Calculated properties

Nb2Mo in I4/mmm, (100) surface, 8.0 Å film / r2SCAN / mean nearest-neighbour distance: 2.666 Å / slab thickness between the outermost nuclei: 6.282 Å / smallest interatomic separation: 2.614 Å
FeSnMgF6 (100) in C2, monoclinic, 10.5 Å thick layer / PBEsol+DMFT / maximum PM-phase persistent d-shell moment: 3.920 μB / maximum instantaneous local moment of a d shell: 3.930 μB
SnAl3Ga2Sr5 in P-6m2, hexagonal, Si_Ga, 1 in every 6 substituted / r2SCAN / density of electronic states g(E) within roughly 0.4 eV on either side of the Fermi level: 0.301 states/eV per atom
Al2ZnAu2 (010) in Pmmn, orthorhombic, 8.7 Å thick layer / HSE06 (remark: doubtful: it includes the strain energy of another functional's geometry) / E_surf: 1.1 J/m²